Crystal & Case & Method & ⁶⁹Ga nuclear quadrupole coupling eQV_zz/h [MHz] & Voronoi spin population of the atom [electrons] \\
\hline
GaN (gallium nitride) & H–vacancy complex (H_i–V_Ga), charge 0, spin 1, about Cs symmetry, nucleus: Ga with 4 N at 1.93 to 1.94 Å, 1.94 Å from the atom with the most spin, mean of 2 alike & r2SCAN on HSE06 geometries & 8.77 & -0.003 \\